Computed values

## cubic Mn3LiN (Pm-3m)
r2SCAN meta-GGA results
shear modulus: 63 GPa
Young's modulus: 155 GPa